First-principles data

Sn2Si2SSe7 (P1) by r²SCAN => V/N 29 Å3/atom